cubic ZnS (F-43m), ISF lying in the (111) plane, stretched by 3% perpendicular to the plane, with the work term for that constant stress included, periodic images 45 Å apart / r2SCAN (remark: not checked against measurements; a shift away from the gap comes only from the repetition) / computed band-gap shrinkage: -0.005 eV / valence band edge shift with respect to the perfect crystal: 0.003 eV / conduction band offset relative to the perfect crystal (positive upward): 0.008 eV
a-SiO_x with x = 1.75 (simulation cell: Si40O70), reaction Si-O + H2O → Si-OH + H-O of one molecule with one Si-O bond, attack on Si bonded to 4 O, cleaving one typical 1.62 Å bond to O that bridges 2 Si at 127° / r²SCAN+rVV10 (remark: the glass is a bond-switching model) / zero-point vibrational energy correction for the pre-reactive complex with respect to the separated molecule and glass: 0.06 eV / transition-state ΔZPE with respect to the free molecule and the bare glass: 0.00 eV / ZPVE contribution to the reaction energy ΔEr (w.r.t. the gas-phase reactant and guest-free glass): 0.10 eV
cubic GaSb (F-43m), substitutional Bi on the Sb site at the (111) intrinsic stacking fault, in the q = 0 charge state / r2SCAN / Bader charge of Bi at the site nearest the fault plane: -0.30 e / nearest-neighbour distance of Bi at the site closest to the fault plane: 2.72 angstrom / net atomic charge of Bi from Bader analysis, far from the fault: -0.30 e / shortest interatomic distance to Bi at a site far from the fault: 2.716 angstrom / defect relaxation volume away from the fault, in the bulk-like region: 5.9 Å3
gas-phase ion-pair formation e⁻ + SiH(NMe2)3 → Si(NMe2)3⁺ + H⁻ + e⁻ / r²SCAN-D4//ωB97X-D3(BJ) (remark: not checked against measurements) / thermodynamic energy threshold E_thr at 0 K: 8.09 eV
amorphous In-Ga oxide (In:Ga = 1:1), O atom (bonded to 2 In and 1 Ga at 1.86 to 2.07 Å), defect-free, quenched sample 2 / r²SCAN with semicore states (remark: such values missed their lab check; a learned potential made the glass) / NQCC C_Q for ¹⁷O: 5.44 MHz
2H-MoSe2, Ge_Mo center / r²SCAN+rVV10 with HSE06 band edges / E(0/−) - E_VBM: 0.50 eV / E_CBM - E(0/−): 0.89 eV / E(−/2−) - E_VBM: 0.92 eV / E_CBM - E(−/2−): 0.48 eV
TiN(100) (bare) versus OH-terminated a-Al2O3 at 7.2 per nm², initial uptake of tetrakis(dimethylamido)molybdenum after the inhibitor aniline (100 Pa; a layer with a one-molecule gap in each cell wherever it stays), 10 Pa precursor partial pressure / transition-state theory on r²SCAN+rVV10 (no better than guessing on published processes) (remark: this method missed its lab check on sticking probabilities; first steps on ideal surfaces, not a film's selectivity; one patch of a glass that a learned potential made; the slab has a lower form; this approach missed its lab check on selectivity; uptake on TiN(100) is rough) / log10 of the uptake rate on TiN(100) over that on Al2O3 at 150 °C: -22.1
ruthenium at the coincidence-lattice interface between the (110) face of Mo and the (001) face of TiN, on the most open Mo position, 1 solute per 0.84 nm², 12:10 surface-cell ratio, 26.2° in-plane rotation, TiN under -1.9% and -4.1% strain / r2SCAN (remark: not checked against measurements; an idealized interface, with no sites tried inside the TiN) / E_seg relative to a substitutional site in bulk Mo (negative if bound): -0.66 eV
hydroxyl-terminated α-Al2O3(0001), 15.3 bridging OH per nm², reaction O-H* + GaEt3 → O-GaEt2* + C2H6 (first ligand exchange), A = 1.37 nm² per surface cell / r²SCAN+rVV10 / Ga-O bond length of the newly formed bond in the product: 1.87 angstrom
initially bare Si0.5Ge0.5(100), with buckled dimers (p(2×2)), after adsorbing 8.2 Br per nm², reaction HBr(g) → Br(surface) + 1/2 H2(g), surface area of 1.23 nm² per cell / r²SCAN+rVV10 (remark: this method missed its lab check on metals; a rebuilt layer, which a real surface needn't reach; one random arrangement of the alloy) / mean differential reaction energy over the range from zero to this coverage: -1.38 eV
clean Si(001)-(2×1) surface, band of the rock of SiH3 bonded to Si (the lower in wavenumber of 2 such; one mode per cell) at the reacting site after the step Si2H6(g) → Si2H5* + H* (at the two atoms of one dimer (bare Si and bare C)), in-plane cell area of 2.4 nm² / PBEsol (remark: the product may have lower forms) / ω_harm: 455 1/cm
B2H6 adsorption complex on clean W(110), not dissociated, surface concentration 0.88E14 cm-2 / r²SCAN+rVV10 (remark: partly dissociated, with a bond stretched by over 18%; at best metastable, as a reacted form is lower in r2SCAN+rVV10) / distortion energy of the surface on adsorption: 0.12 eV / ΔE_def of the adsorbate: 2.09 eV / E_int between the deformed adsorbate and surface: -3.75 eV / Ec^nl contribution to E_ads: -0.28 eV
alpha-BeO, Ge_Be center, net charge +2 per defect, number density 1 x 10^20/cm^3, scattering by free charge carriers excluded / PBEsol (partly with r²SCAN force constants) + T-matrix and Boltzmann transport (remark: the same calculation in r2SCAN missed its lab check on dopants that give free carriers; the defect's scattering is probably a little low) / 300 K lattice thermal conductivity k⊥c: 157 W/mK / κL ∥ c at 300 K: 159 W/mK
surface reaction CHC_ads → C2_ads + H_ads on single-crystal Ru(10-11) / harmonic transition-state theory on r²SCAN+rVV10//rev-vdW-DF2 (remark: the same calculation in rev-vdW-DF2 missed its lab check on barriers) / log10 k_fwd (s⁻¹) at 200 °C: -0.4 / log10 k_fwd (s⁻¹) at 300 °C: 2.0 / log10 k_fwd (s⁻¹) at 400 °C: 3.7 / log₁₀(k_−1/s⁻¹), reverse step, per site with θ = 1 for each reacting adsorbate, T = 300 °C: 3.8
orthorhombic Pt2MgCa2 (Immm) / RPBE / unit-cell parameter a: 4.3733 angstrom / unit-cell edge length b: 5.9409 angstrom / c-axis lattice parameter: 8.9389 angstrom
gas-phase reaction MoHBr3 → MoBr2 + HBr / transition-state theory on PBE0-D3(BJ)//ωB97M-V (remark: not checked against measurements; the products need a change of spin) / log10(k∞/s⁻¹) at 200 °C: -13.6 / log10(k∞/s⁻¹) at 300 °C: -8.7 / log10(k∞/s⁻¹) at 400 °C: -5.2
the gas-phase dissociative ionization e⁻ + Al(OAc)2 → Al(OAc) + OAc⁺ (rearranged) + 2 e⁻ / ωB97M-V//ωB97X-D3(BJ) (remark: not checked against measurements) / thermodynamic energy threshold E_thr at 0 K: 11.33 eV
isolated neutral S–Ta diatomic system, lowest electronic state found, unrestricted calculation / scalar-relativistic r²SCAN / spin-squared expectation value ⟨S²⟩ at 1.2 Å: 3.77 / spin-squared expectation value ⟨S²⟩ at 1.3 Å: 1.39 / spin-squared expectation value ⟨S²⟩ at 1.4 Å: 1.26 / spin-squared expectation value ⟨S²⟩ at 1.5 Å: 1.21 / spin-squared expectation value ⟨S²⟩ at 1.6 Å: 1.21 / spin-squared expectation value ⟨S²⟩ at 1.8 Å: 1.27
elementary step N2H4* → NH2NH* + H* on F-covered Mo(110) with 10.7 preadsorbed F atoms per nm², in-plane cell area 1.12 nm² / rev-vdW-DF2 (remark: this method missed its lab check on clean surfaces' barriers; the layer has a lower arrangement that the search missed; the layer rearranges into a higher form than its reference, and a lower one may exist; any barrier to entering the layer is left out) / ETS − E(gas-phase reactant): -1.07 eV
dissociative electron attachment to gas-phase Se(CF3)Cl yielding Se(CF3)⁻ + Cl / ωB97M-V//ωB97X-D3(BJ) (remark: not checked against measurements) / thermodynamic energy threshold E_thr at 0 K: -0.32 eV
GeCl4 on the (0001) face of low-quartz SiO2 bearing 9.7 geminal silanol groups per nm², not dissociated, surface concentration 0.70E14 cm-2 / RPBE-D3//r²SCAN+rVV10 (remark: the same calculation in r2SCAN+rVV10 missed its lab check) / adsorption energy (negative if bound): -0.34 eV
monoclinic ZnGaInO4 (P2/m), W_In–Mg_Zn pair, row-type Ga/Zn order, net charge +3, at the In position surrounded by 6 O between 2.15 and 2.21 Å away / r2SCAN (remark: such values missed their lab check, which had only other elements) / In 3d binding energy shift relative to defect-free bulk in the initial-state approximation (single atom 2.9 Å from the defect centre): 1.20 eV / In 3d binding energy shift relative to defect-free bulk in the initial-state approximation (single atom 3.2 Å from the defect centre): 1.31 eV / Zn 2p binding energy shift relative to defect-free bulk in the initial-state approximation (single atom 3.7 Å from the defect centre): 0.80 eV / Zn 2p binding energy shift relative to defect-free bulk in the initial-state approximation (single atom 4.2 Å from the defect centre): 0.80 eV / Ga 2p binding energy shift relative to defect-free bulk in the initial-state approximation (single atom 4.7 Å from the defect centre): 0.69 eV / Ga 2p binding energy shift relative to defect-free bulk in the initial-state approximation (single atom 4.9 Å from the defect centre): 0.88 eV
gaseous MnBr(CO)4, name: bromotetracarbonylmanganese / ωB97M-V//ωB97X-D3(BJ) / ΔE_relax (cation, neutral geometry → cation geometry): -1.34 eV / negative-ion energy change on relaxing from the neutral's geometry: -0.28 eV
the reaction CH2CHC(O)CHCC* + O* → CHCHC(O)CHCC* + OH* on Rh(211) / RPBE//rev-vdW-DF2 / energy barrier measured from the isolated adsorbed reactants: 1.53 eV
the gas-phase reaction [LiBr]2 → 2 LiBr / PBE0-D3(BJ) / enthalpy of dissociation at 298 K: 203.5 kJ mol⁻¹ / entropy change of the reaction at 298 K and 1 bar: 133 J/(mol K)
dual cation-doped m-Hf0.5Zr0.5O2 (P21/c) with Y on 12.5% and Ti on 6.25% of cation sites and charge-compensating vacancies on 3.12% of O sites, relaxed lattice parameters and positions (zero stress), one Hf13Zr13Y4Ti2O62 SQS, no configurational averaging / r2SCAN (remark: not checked against measurements) / direction-averaged optical permittivity: 4.62
the gas-phase dissociative ionization e⁻ + ZrCl3(OtBu) → ZrCl3 + OtBu⁺ (rearranged) + 2 e⁻ / B2GP-PLYP-D3(BJ)//ωB97X-D3(BJ) (remark: not checked against measurements) / thermodynamic energy threshold E_thr at 0 K: 11.15 eV
1st intermediate of Si-Ge cleavage by aq. HF2⁻ (Si(GeH3)F2-GeH3, cluster model for SiGe), 3 further explicit waters, etchant at 1 mol/L, associative path; at this point: adduct / ωB97M-V/SMD//B3LYP-D4 / Wiberg bond index (WBI) for the Si-Ge bond to the departing group: 0.90 / intrinsic atomic orbital (IAO) charge on the Si center: 1.29 e / IAO charge on the leaving Ge: 0.13 e
dissociative electron attachment to gas-phase SiClBr yielding SiBr⁻ + Cl / r²SCAN-D4//ωB97X-D3(BJ) (remark: not checked against measurements) / thermodynamic energy threshold E_thr at 0 K: 2.90 eV
amorphous In-Ga-Zn-O (In:Ga:Zn = 4:1:1), O atom (bonded to 3 In and 1 Ga; 2.73 Å from the defect) at an O vacancy holding two H (charge 0; as two H on metals; the missing O was bonded to 2 In, 1 Ga and 1 Zn; nearest metals Ga at 2.0 Å, In at 2.4 Å, Zn at 2.4 Å, In at 2.5 Å and In at 3.2 Å) / LAK on r²SCAN geometries (remark: such values missed their lab check; a learned potential made the glass) / NQCC C_Q for ¹⁷O: -1.76 MHz
extra Co atom in borosilicate glass with four B to 15 Si, total charge -1, EF halfway between the band edges, sample mean over cells with the metal at each cell's lowest-energy site / HSE06 on r²SCAN geometries (remark: not checked against measurements; the glass is a bond-switching model) / solution energy relative to an isolated Co atom: 1.48 eV
amorphous In-Ga-Zn oxide (In:Ga:Zn = 1:3:6), Ga atom (neighbours O at 1.82, 1.84 and 1.85 Å; H at 1.70 Å; nearest metal Zn at 2.95 Å; 1.7 Å from the defect) at an O vacancy holding one H (charge +1; as H on metal; the missing O was bonded to 1 In, 1 Ga and 2 Zn; nearest metals Ga at 1.9 Å, Zn at 2.0 Å, Zn at 2.4 Å, In at 2.8 Å and Zn at 3.6 Å) / HSE06 ΔSCF on r²SCAN geometries (remark: not checked against measurements; a learned potential made the glass; without the cell's charged background, about 0.2 eV higher per unit of positive charge) / Ga 2p core-level binding energy shift relative to the Ga average in the defect-free film: 0.42 eV